Within PBE, orthorhombic intermetallic Hf2Au3Al3 (space group Amm2) is found to have a near-Fermi-level density of states (DOS, window half-width ≈ 0.2 eV) of 0.460 states/eV per atom.

orthorhombic Ru2CTe (space group Pmn21) ((001) in-plane biaxial strain of +0.8%) was studied in PET-OMAD-S (machine-learned potential), where its mean atomic volume equals 15.2 Å3/atom.